DFT results

crystal	case	method	remark	A_iso(⁸⁹Y) [MHz]	anisotropic ⁸⁹Y hyperfine parameter b (A∥ = a + 2b) [MHz]
cubic yttrium oxide	vacancy on the O sublattice (V_{O}), charge -1, spin 1/2, about C1 symmetry, nucleus: Y with 5 O at 2.25 to 2.37 Å, with the most spin	HSE06 hybrid DFT	hardly checked against measurements for such a metal; the orbital term is left out, and may be large; the isotropic part lacks core polarization	-26.9	-3.81